Compound, Space group, Case, Theory, Remark, Surface energy γ [J/m2]
orthorhombic YInN₂, #33, (120) face, DFT (r2SCAN), -, 1.4
orthorhombic Sc₆Pt₅, #71, (123) face, r2SCAN+rVV10, -, 1.5
orthorhombic Cu₂InS₃, #43, (132) face, DFT (r2SCAN), -, 0.6
monoclinic Lu₂ZrO₅, #15, (314̄) face, DFT (r2SCAN), -, 1.4
monoclinic Be₂Sn₂AsP₃, #5, (301̄) face, DFT (r2SCAN), -, 1.0
monoclinic Ti₄C₃, #12, (201̄) face, DFT (r2SCAN), -, 2.0
triclinic HgCd₇Al₈Sb₈Te₈, #1, (134̄) face, DFT (r2SCAN), -, 0.4
rhombohedral Ba₂CuO₂Br, #166, (0001) face, DFT (r2SCAN), -, 0.5
Pb15Zr16VO48, P1, (012) surface, DFT (r2SCAN), -, 1.1
Sr2Rh2Sb, C2/c, (11-2) surface, DFT (r2SCAN), -, 0.9
monoclinic Co₄MnS₈, #12, (312̄) face, DFT (r2SCAN), -, 0.6
hexagonal CaSmGa, #194, (112̄2) face, DFT (r2SCAN), -, 1.0
monoclinic Ag₂PbHgSe₃S, #8, (110) face, r2SCAN+rVV10, -, 0.4
orthorhombic MoGe₂, -, (100) face, RPBE, -, 1.6
orthorhombic NbMoB, #63, (041) face, DFT (r2SCAN), -, 3.3
Zr4Rh2N, Fd-3m, (110) surface, DFT (r2SCAN), -, 2.1
cubic pyrochlore Sc₂Ge₂O₇, -, (111) face, DFT (r2SCAN), may be polar, 1.7
orthorhombic La₄PdCu₃, #25, (111) face, DFT (PBEsol), -, 0.9
monoclinic La₂Ir₂Ga, #15, (001) face, DFT (r2SCAN), -, 1.1
rhombohedral PbSi₄Te₄Se, #160, (112̄0) face, r2SCAN+rVV10, -, 0.5
hexagonal MgAu₂Ga, #194, (202̄3) face, r2SCAN+rVV10, -, 1.2
tetragonal Ti₄NiC₂, #139, (110) face, DFT (r2SCAN), -, 1.8
tetragonal Rb₂AgIn₇, #99, (201) face, DFT (r2SCAN), -, 0.5
rhombohedral CeTh₃O₈, #166, (101̄7) face, DFT (r2SCAN), -, 1.1
orthorhombic Nd₂Rh₄In₃, #64, (041) face, DFT (r2SCAN), -, 1.4
tetragonal Rh₂HfGa, #139, (213) face, DFT (r2SCAN), -, 2.1
BiAu3(NO2)4(NO3)16, P-1, (001) surface, r2SCAN+rVV10, -, 0.2
monoclinic Pb₁₆Zn₄Ti₃GeNb₈O₄₈, #8, (010) face, DFT (r2SCAN), perhaps lowered by a distortion, 1.0
V2IrB2, Pnnm, (210) surface, DFT (r2SCAN), -, 3.3
cubic NiGaGe, #216, "(111) face, spin polarization neglected", DFT (r2SCAN), -, 1.1
orthorhombic KCuIn₂Se₄, #63, (021) face, r2SCAN+rVV10, perhaps lowered by a distortion, 0.4
BaMg9Ag2, I41/amd, (301) surface, DFT (r2SCAN), -, 0.8